DFT-PBEsol run on Y2InGaO6 (space group R3) (remark: doubtful) finished: hole mass (harmonic mean over directions) = 2.612 m_e
optB88-vdW run on TaNbCN (space group P3m1) finished: density of states within about 0.4 eV of the Fermi level = 0.382 states/eV per atom
DFT-PBEsol run on ordered Hf0.125Ti0.875Si (space group Pm), neutral H interstitial, 32-atom cell, from the pure elements (remark: doubtful: it includes the strain energy of another functional's geometry) finished: defect formation energy = -0.02 eV
MACE-MPA-0 (machine-learned potential) run on Cu2In2S3Se (space group C2), Br atom occupying a S lattice site (site 1 of 2), 1 in 12 finished: substitution energy = 0.36 eV
DFT-r2SCAN run on NaLiSc2F8 (space group P2/m) (remark: doubtful: it includes the strain energy of another functional's geometry) finished: energy of formation = -3.79 eV per atom
DFT-PBEsol run on hcp Hf (space group P63/mmc), (10-10) surface, 16.4 Å film finished: density of states within about 0.2 eV of the Fermi level = 1.051 states/eV per atom
PET-OMat-S+D3(BJ) (machine-learned potential) run on PbSnI4 (space group P2/m), freestanding sheet, 1 layer finished: cleavage energy = 0.19 J/m²
DFT-r2SCAN run on ZrTiPt2Sn2 (space group R3m), neutral antisite Pt on the Ti sublattice, 24-atom cell finished: mean outward shift of the defect site's first shell of neighbours = 0.056 Å, largest shift of a host atom = 0.059 Å
DFT (LDA) run on Ga3As2P (space group I-4m2) finished: calculated widest gap near the Fermi level = 0.640 eV, calculated gap between filled and empty levels = 0.640 eV
DFT-PBEsol run on SnBiSbTe4 (space group C2/m) (remark: doubtful: it includes the strain energy of another functional's geometry) finished: energy of formation = -0.19 eV per atom
PBE+D3(BJ) run on VSeTe (space group P-6m2), neutral H interstitial, 24-atom cell finished: largest shift of a host atom = 0.142 Å
DFT (LDA) run on Mg3CdHgSSe4 (space group Pm) finished: mean electron mass = 0.09 electron masses
DFT-PBE run on InGaP2 (space group P3m1), (11-20) surface, 4.0 Å film finished: electron affinity = 3.73 eV
rSCAN run on NaNCO (space group R3m), neutral N vacancy defect, 32-atom cell, from the pure elements (remark: doubtful: it includes the strain energy of another functional's geometry) finished: defect formation energy = 3.71 eV
DFT-r2SCAN run on Sr, (10-10) film, about 11 Å thick (remark: doubtful: the average over energy may be far from the value at the Fermi level itself, and can even change the other way) finished: density of states within about 0.2 eV of the Fermi level = 1.423 states/eV per atom
DFT-PBEsol run on TaSi2, (0001) surface slab, about 9 Å thick finished: density of states within about 0.2 eV of the Fermi level = 0.735 states/eV per atom